{"formula": "Ba2PtO4", "sg": "Cmmm", "xc": "SevenNet-l3i5 (machine-learned potential)", "average volume per atom [Å3/atom]": 20.2}